DFT-r2SCAN run on BaGa2MoS6 (C2/c) finished: largest local moment = 1.30 μ_B, magnetic polarization J = 0.00 T, energy change from FM to the most stable non-FM ordering = -8 meV per magnetic atom
DFT-r2SCAN run on TiCr2Ir3 (P63/mmc) finished: largest local moment = 2.35 μ_B, magnetic polarization J = 0.00 T, absolute DOS spin polarization at EF = 0.00 %, energy change from FM to the most stable non-FM ordering = -149 meV per magnetic atom
r²SCAN+rVV10 run on MnNb7S4 (P4mm) finished: largest local moment = 3.39 μ_B, magnetic polarization J = 0.14 T, absolute DOS spin polarization at EF = 25 %, energy change from FM to the most stable non-FM ordering = 5 meV per magnetic atom
DFT-r2SCAN run on MgTiNb2 intermetallic (P63/mmc) (remark: the magnetic order is undecided) finished: largest local moment = 0.44 μ_B, magnetic polarization J = 0.00 T, absolute DOS spin polarization at EF = 0.00 %, energy change from FM to the most stable non-FM ordering = -1 meV per magnetic atom
r²SCAN+U+rVV10 run on nickel iron chloride (NiFe2Cl6) (C2/m) finished: largest local moment = 3.61 μ_B, magnetic polarization J = 0.00 T, energy change from FM to the most stable non-FM ordering = -1 meV per magnetic atom
HSE06+D3 run on NdTiTe3 (Pnma) (remark: 4f moments left out; the magnetic order is undecided) finished: largest local moment = 0.87 μ_B, magnetic polarization J = 0.10 T, energy change from FM to the most stable non-FM ordering = 5 meV per magnetic atom
r²SCAN+U run on NiPd2F6 (P63/mcm) (remark: the magnetic order is undecided) finished: largest local moment = 1.74 μ_B, magnetic polarization J = 0.00 T, energy change from FM to the most stable non-FM ordering = -5 meV per magnetic atom
r²SCAN+U run on calcium yttrium nickel fluoride (CaYNiF7) (Pca21) finished: largest local moment = 1.75 μ_B, magnetic polarization J = 0.00 T, energy change from FM to the most stable non-FM ordering = -10 meV per magnetic atom
r²SCAN+U run on ε-FeO(OH) (Pmn21) finished: largest local moment = 3.92 μ_B, magnetic polarization J = 0.00 T, energy change from FM to the most stable non-FM ordering = -192 meV per magnetic atom; vs lab value: FeO(OH) (α (goethite), Pnma): ordered moment 4 μB (for Fe); FeO(OH) (goethite, Pnma): saturation magnetisation 0.0025 T (weak moment from uncompensated spins at vacancies)
DFT-r2SCAN run on niobium cobalt phosphide (NbCo7P24) (R-3) finished: largest local moment = 0.96 μ_B, magnetic polarization J = 0.00 T, absolute DOS spin polarization at EF = 0.00 %, energy change from FM to the most stable non-FM ordering = -16 meV per magnetic atom
r²SCAN+U+rVV10 run on CrSnF7 (Imma) finished: largest local moment = 2.40 μ_B, magnetic polarization J = 0.00 T, energy change from FM to the most stable non-FM ordering = -4 meV per magnetic atom
r²SCAN+rVV10 run on Fe2PdSb6 (P21212) finished: largest local moment = 1.63 μ_B, magnetic polarization J = 0.00 T, absolute DOS spin polarization at EF = 0.00 %, energy change from FM to the most stable non-FM ordering = -49.8 meV per magnetic atom